Computed values

Task: estimate the r²SCAN result for K2Pt(NO2)4Cl2 in P21/c.
Answer: conduction-band density-of-states effective mass 2.4 m_e, effective density of states in the conduction band at 300 K 9.3e+19 cm⁻³, splitting between the lowest and second-lowest conduction bands 0.02 eV, effective mass of holes 3.7 m_e, density-of-states mass md* for holes 3.5 m_e and valence band effective density of states Nv at 300 K 1.6e+20 cm⁻³

Q: What does r²SCAN give for tetragonal AcCeO8Pa2 in I-4m2?
A: The conduction-band density-of-states effective mass is 9.4 m_e, the effective density of states in the conduction band at 300 K is 7.2e+20 cm⁻³, the splitting between the lowest CB and the next like-spin CB is 0.05 eV, the opposite-spin CB edge relative to the overall CB minimum is 0.02 eV, the effective mass of holes is 18 m_e and the density-of-states mass md* for holes is 12 m_e.

Task: estimate the r²SCAN result for orthorhombic O9Sc2Te3 in Pnma.
Answer: conduction-band density-of-states effective mass 2.4 m_e, effective density of states in the conduction band at 300 K 9.3e+19 cm⁻³, splitting between the lowest and second-lowest conduction bands 0.00 eV, effective mass of holes 3.3 m_e, density-of-states mass md* for holes 6.6 m_e and valence band effective density of states Nv at 300 K 4.2e+20 cm⁻³

Task: estimate the r2SCAN+rVV10 result for rhombohedral AgLaSTe in R-3m.
Answer: conduction-band density-of-states effective mass 2.8 m_e, effective density of states in the conduction band at 300 K 1.2e+20 cm⁻³, splitting between the lowest and second-lowest conduction bands 0.51 eV, effective mass of holes 1.2 m_e, density-of-states mass md* for holes 2.9 m_e and valence band effective density of states Nv at 300 K 1.2e+20 cm⁻³

Q: What does r2SCAN+rVV10 give for trigonal Ba2Br2Te in P-3m1?
A: The conduction-band density-of-states effective mass is 1.3 m_e, the effective density of states in the conduction band at 300 K is 3.7e+19 cm⁻³, the splitting between the lowest and second-lowest conduction bands is 1.33 eV, the effective mass of holes is 2.5 m_e, the density-of-states mass md* for holes is 5.6 m_e and the valence band effective density of states Nv at 300 K is 3.3e+20 cm⁻³.

Q: What does r²SCAN give for cubic B3ErH12 in Fm-3c?
A: The conduction-band density-of-states effective mass is 3.4 m_e, the effective density of states in the conduction band at 300 K is 1.6e+20 cm⁻³, the splitting between the lowest and second-lowest conduction bands is 0.00 eV, the effective mass of holes is 1.3 m_e, the density-of-states mass md* for holes is 2.9 m_e and the valence band effective density of states Nv at 300 K is 1.2e+20 cm⁻³.

Task: estimate the r2SCAN+rVV10 result for Tl3Y2NpS6 in C2/m.
Answer: conduction-band density-of-states effective mass 3.2 m_e, effective density of states in the conduction band at 300 K 1.4e+20 cm⁻³, splitting between the lowest CB and the next like-spin CB 0.03 eV, effective mass of holes 6.8 m_e, density-of-states mass md* for holes 6.9 m_e and valence band effective density of states Nv at 300 K 4.5e+20 cm⁻³

Q: What does r²SCAN give for monoclinic Hg4S6Si in Cc?
A: The conduction-band density-of-states effective mass is 0.14 m_e, the effective density of states in the conduction band at 300 K is 1.3e+18 cm⁻³, the splitting between the lowest and second-lowest conduction bands is 1.36 eV, the effective mass of holes is 1.8 m_e, the density-of-states mass md* for holes is 3.2 m_e and the valence band effective density of states Nv at 300 K is 1.4e+20 cm⁻³.

Q: What does r2SCAN+rVV10 give for tetragonal AsBaCaF in P4/nmm?
A: The conduction-band density-of-states effective mass is 1.5 m_e, the effective density of states in the conduction band at 300 K is 4.7e+19 cm⁻³, the splitting between the lowest and second-lowest conduction bands is 0.00 eV, the effective mass of holes is 4.6 m_e, the density-of-states mass md* for holes is 9.4 m_e and the valence band effective density of states Nv at 300 K is 7.3e+20 cm⁻³.

Task: estimate the r²SCAN result for Li2ReO3 in R-3c.
Answer: conduction-band density-of-states effective mass 3.4 m_e, effective density of states in the conduction band at 300 K 1.6e+20 cm⁻³, splitting between the lowest CB and the next like-spin CB 0.37 eV, effective mass of holes 1.6 m_e, density-of-states mass md* for holes 10 m_e and valence band effective density of states Nv at 300 K 8.3e+20 cm⁻³

Task: estimate the r2SCAN+U result for ilmenite-type NiMnO3 in R-3.
Answer: conduction-band density-of-states effective mass 12 m_e, effective density of states in the conduction band at 300 K 9.9e+20 cm⁻³, splitting between the lowest CB and the next like-spin CB 0.06 eV, opposite-spin CB edge relative to the overall CB minimum 0.69 eV, effective mass of holes 1.9 m_e and density-of-states mass md* for holes 7.2 m_e

Q: What does r²SCAN give for K2Al(SO4)F3 in Pbcn?
A: The conduction-band density-of-states effective mass is 0.54 m_e, the effective density of states in the conduction band at 300 K is 1e+19 cm⁻³, the splitting between the lowest and second-lowest conduction bands is 1.10 eV, the density-of-states mass md* for holes is 35 m_e, the valence band effective density of states Nv at 300 K is 5.1e+21 cm⁻³ and the energy separation between the two highest valence bands is 0.00 eV.

Task: estimate the r2SCAN+rVV10 result for orthorhombic CaCl4Eu in Cmmm.
Answer: conduction-band density-of-states effective mass 0.61 m_e, effective density of states in the conduction band at 300 K 1.2e+19 cm⁻³, splitting between the lowest CB and the next like-spin CB 0.28 eV, opposite-spin CB edge relative to the overall CB minimum 0.33 eV, effective mass of holes 34 m_e and density-of-states mass md* for holes 21 m_e

Task: estimate the r2SCAN+rVV10 result for monoclinic C2H8Cl2N4NiS2 in Cc.
Answer: conduction-band density-of-states effective mass 19 m_e, effective density of states in the conduction band at 300 K 2.2e+21 cm⁻³, splitting between the lowest CB and the next like-spin CB 0.00 eV, opposite-spin CB edge relative to the overall CB minimum 2.22 eV, effective mass of holes 5.0 m_e and density-of-states mass md* for holes 5.1 m_e

Task: estimate the r2SCAN+rVV10 result for triclinic Ag2CdCl6Pd in P1.
Answer: conduction-band density-of-states effective mass 2.5 m_e, effective density of states in the conduction band at 300 K 1e+20 cm⁻³, splitting between the lowest and second-lowest conduction bands 2.57 eV, effective mass of holes 3.9 m_e, density-of-states mass md* for holes 5.4 m_e and valence band effective density of states Nv at 300 K 3.2e+20 cm⁻³

Task: estimate the r2SCAN+rVV10 result for triclinic PuC10O2N2H10Cl4 in P-1.
Answer: conduction-band density-of-states effective mass 17 m_e, effective density of states in the conduction band at 300 K 1.8e+21 cm⁻³, splitting between the lowest CB and the next like-spin CB 0.07 eV, opposite-spin CB edge relative to the overall CB minimum 0.28 eV, effective mass of holes 13 m_e and density-of-states mass md* for holes 6.4 m_e

Q: What does r2SCAN+U+rVV10 give for KCuVBr5 in C2/c?
A: The conduction-band density-of-states effective mass is 1.6 m_e, the effective density of states in the conduction band at 300 K is 5e+19 cm⁻³, the splitting between the lowest CB and the next like-spin CB is 0.03 eV, the opposite-spin CB edge relative to the overall CB minimum is 1.85 eV, the effective mass of holes is 1.5 m_e and the density-of-states mass md* for holes is 0.74 m_e.

Task: estimate the r²SCAN result for monoclinic As2ClO10Y5 in C2/m.
Answer: conduction-band density-of-states effective mass 1.7 m_e, effective density of states in the conduction band at 300 K 5.6e+19 cm⁻³, splitting between the lowest and second-lowest conduction bands 0.29 eV, effective mass of holes 5.0 m_e, density-of-states mass md* for holes 10 m_e and valence band effective density of states Nv at 300 K 8.4e+20 cm⁻³

Q: What does r2SCAN+rVV10 give for Tl3Ba2NpS6 in C2/m?
A: The conduction-band density-of-states effective mass is 5.8 m_e, the effective density of states in the conduction band at 300 K is 3.5e+20 cm⁻³, the splitting between the lowest CB and the next like-spin CB is 0.10 eV, the effective mass of holes is 2.6 m_e, the density-of-states mass md* for holes is 3.3 m_e and the valence band effective density of states Nv at 300 K is 1.5e+20 cm⁻³.

Task: estimate the r2SCAN+U result for monoclinic FeLi4O6Zr in C2.
Answer: conduction-band density-of-states effective mass 4.9 m_e, effective density of states in the conduction band at 300 K 2.7e+20 cm⁻³, splitting between the lowest CB and the next like-spin CB 1.46 eV, effective mass of holes 2.5 m_e, density-of-states mass md* for holes 3.9 m_e and valence band effective density of states Nv at 300 K 1.9e+20 cm⁻³

Q: What does r2SCAN+rVV10 give for orthorhombic C10H18N4O2 in P21212?
A: The conduction-band density-of-states effective mass is 10 m_e, the effective density of states in the conduction band at 300 K is 8.5e+20 cm⁻³, the splitting between the lowest and second-lowest conduction bands is 0.00 eV, the effective mass of holes is 2.7 m_e, the density-of-states mass md* for holes is 2.9 m_e and the valence band effective density of states Nv at 300 K is 1.2e+20 cm⁻³.

Task: estimate the r²SCAN result for orthorhombic CaCuF4 in Pnc2.
Answer: conduction-band density-of-states effective mass 2.8 m_e, effective density of states in the conduction band at 300 K 1.2e+20 cm⁻³, splitting between the lowest CB and the next like-spin CB 0.21 eV, opposite-spin CB edge relative to the overall CB minimum 3.59 eV, effective mass of holes 4.4 m_e and density-of-states mass md* for holes 5.0 m_e

Q: What does r²SCAN give for orthorhombic LiNaNpO4 in Imma?
A: The conduction-band density-of-states effective mass is 12 m_e, the effective density of states in the conduction band at 300 K is 9.9e+20 cm⁻³, the splitting between the lowest CB and the next like-spin CB is 0.00 eV, the density-of-states mass md* for holes is 40 m_e, the valence band effective density of states Nv at 300 K is 6.3e+21 cm⁻³ and the E(VB) − E(VB−1) in the spin channel of the valence-band maximum is 0.00 eV.

Q: What does r2SCAN+rVV10 give for triclinic C17H12ClNO in P-1?
A: The conduction-band density-of-states effective mass is 8.7 m_e, the effective density of states in the conduction band at 300 K is 6.4e+20 cm⁻³, the splitting between the lowest and second-lowest conduction bands is 0.13 eV, the effective mass of holes is 12 m_e, the density-of-states mass md* for holes is 8.1 m_e and the valence band effective density of states Nv at 300 K is 5.8e+20 cm⁻³.

Q: What does r2SCAN+U give for triclinic BaF6Mo in P-1?
A: The conduction-band density-of-states effective mass is 5.7 m_e, the effective density of states in the conduction band at 300 K is 3.5e+20 cm⁻³, the splitting between the lowest CB and the next like-spin CB is 3.25 eV, the opposite-spin CB edge relative to the overall CB minimum is 1.07 eV, the effective mass of holes is 23 m_e and the density-of-states mass md* for holes is 17 m_e.

Task: estimate the r²SCAN result for CaSc2TiO6 in R3.
Answer: conduction-band density-of-states effective mass 23 m_e, effective density of states in the conduction band at 300 K 2.8e+21 cm⁻³, splitting between the lowest and second-lowest conduction bands 0.01 eV, effective mass of holes 3.0 m_e, density-of-states mass md* for holes 7.4 m_e and valence band effective density of states Nv at 300 K 5e+20 cm⁻³

Q: What does r2SCAN+rVV10 give for monoclinic BrINa in C2/m?
A: The conduction-band density-of-states effective mass is 1.9 m_e, the effective density of states in the conduction band at 300 K is 6.3e+19 cm⁻³, the splitting between the lowest and second-lowest conduction bands is 2.75 eV, the effective mass of holes is 1.3 m_e, the density-of-states mass md* for holes is 5.6 m_e and the valence band effective density of states Nv at 300 K is 3.3e+20 cm⁻³.

Task: estimate the r2SCAN+rVV10 result for monoclinic AcCs2S4Y in P2/m.
Answer: conduction-band density-of-states effective mass 0.97 m_e, effective density of states in the conduction band at 300 K 2.4e+19 cm⁻³, splitting between the lowest and second-lowest conduction bands 0.00 eV, effective mass of holes 1.3 m_e, density-of-states mass md* for holes 2.0 m_e and valence band effective density of states Nv at 300 K 7.1e+19 cm⁻³

Q: What does r²SCAN give for marcasite LiO2 in Pnnm?
A: The conduction-band density-of-states effective mass is 8.9 m_e, the effective density of states in the conduction band at 300 K is 6.7e+20 cm⁻³, the splitting between the lowest CB and the next like-spin CB is 0.00 eV, the effective mass of holes is 2.5 m_e, the density-of-states mass md* for holes is 3.0 m_e and the valence band effective density of states Nv at 300 K is 1.3e+20 cm⁻³.

Task: estimate the r2SCAN+rVV10 result for Rb2Y2Te3Se in P3m1.
Answer: conduction-band density-of-states effective mass 1.3 m_e, effective density of states in the conduction band at 300 K 3.9e+19 cm⁻³, splitting between the lowest and second-lowest conduction bands 0.19 eV, effective mass of holes 0.61 m_e, density-of-states mass md* for holes 1.6 m_e and valence band effective density of states Nv at 300 K 5.1e+19 cm⁻³

Q: What does r2SCAN+rVV10 give for triclinic C9H20O4S2 in P-1?
A: The conduction-band density-of-states effective mass is 1.1 m_e, the effective density of states in the conduction band at 300 K is 2.8e+19 cm⁻³, the splitting between the lowest and second-lowest conduction bands is 0.25 eV, the effective mass of holes is 5.5 m_e, the density-of-states mass md* for holes is 5.9 m_e and the valence band effective density of states Nv at 300 K is 3.6e+20 cm⁻³.

Q: What does r2SCAN+U give for LaCoTeO6 in P312?
A: The conduction-band density-of-states effective mass is 8.5 m_e, the effective density of states in the conduction band at 300 K is 6.2e+20 cm⁻³, the splitting between the lowest and second-lowest conduction bands is 0.17 eV, the effective mass of holes is 4.6 m_e, the density-of-states mass md* for holes is 6.4 m_e and the valence band effective density of states Nv at 300 K is 4.1e+20 cm⁻³.